Simulation summary

We ran PET-OMAD-S (machine-learned potential) on BiNb2AsS4 (space group P-3m1) and found that its volume is 19.9 Å³ per atom.

We ran EAM (force field) on Pt3NiAl4 (space group R3) and found that its volume is 14.8 Å³ per atom.

When B2NSb (space group P-6m2) is calculated with rev-vdW-DF2, the volume is 15.4 Å³ per atom.

We ran DFT-PBE on CsLiTe2 (space group P63/mmc) and found that its volume is 41.6 Å³ per atom.

We ran DFT-PBEsol on LaLi2AlO4 (space group C2/m) (external pressure of 10 GPa) and found that its volume is 10.9 Å³ per atom.

We ran PET-OMAD-S (machine-learned potential) on Sb3As (space group R-3m) (+1.5% equibiaxial strain in (0001)) and found that its volume is 28.1 Å³ per atom.

When Cu2MgSnS4 (space group P-3m1) (external pressure of 2 GPa) is calculated with CHGNet 0.3.0 (machine-learned potential), the volume is 21.7 Å³ per atom.

We ran PET-OMat-S (machine-learned potential) on ZnCdSeTe (space group Pmm2) (uniaxial strain ∥ [010]: +2%) and found that its volume is 29.9 Å³ per atom.